| crystal | symmetry | functional | reflectance (450 nm) [%] | reflectance (550 nm) [%] | reflectance (633 nm) [%] | reflectance (650 nm) [%] |
|---|---|---|---|---|---|---|
| tetragonal Y3NbPd12 | P4/mmm, #123 | DFT (r2SCAN) | 54 | 50 | 55 | 56 |
| monoclinic MgPd8P2 | C2/m, #12 | DFT (r2SCAN) | 52 | 53 | 57 | 57 |
| tetragonal Ni6AsTe2 | I4mm, #107 | DFT (r2SCAN) | 41 | 50 | 54 | 55 |
| hexagonal PdZn15 | P-6m2, #187 | DFT (r2SCAN) | 77 | 73 | 71 | 70 |
| Nb14RhZn | Cmmm | DFT (r2SCAN) | 55 | 63 | 66 | 66 |
| triclinic CaBi3 | P-1, #2 | r2SCAN+rVV10 | 59 | 62 | 62 | 62 |
| tetragonal ScZr2Rh | P4mm, #99 | DFT (r2SCAN) | 52 | 56 | 58 | 59 |
| orthorhombic CaY2Zn2 | Cmcm, #63 | DFT (r2SCAN) | 53 | 50 | 52 | 53 |
| orthorhombic Y11Zn4Al9 | Cmmm, #65 | DFT (r2SCAN) | 55 | 54 | 57 | 56 |
| tetragonal CaLa2Rh4Ga3 | P-4m2, #115 | DFT (r2SCAN) | 54 | 55 | 50 | 49 |
| Pt4Zn4Ga3 | Immm | DFT (r2SCAN) | 49 | 50 | 55 | 56 |
| La2Ni3AlSi4 | P-4m2 | DFT (r2SCAN) | 46 | 46 | 47 | 48 |
| tetragonal V2Ga5 | P4/mbm, #127 | DFT (r2SCAN) | 52 | 56 | 58 | 59 |
| monoclinic ZrPdSi3 | P2/m, #10 | DFT (r2SCAN) | 51 | 54 | 55 | 55 |
| orthorhombic Sr2Rh2Cd | Immm, #71 | DFT (r2SCAN) | 46 | 46 | 49 | 50 |
| rhombohedral La3Rh7Cu2 | R-3m, #166 | DFT (r2SCAN) | 56 | 59 | 63 | 63 |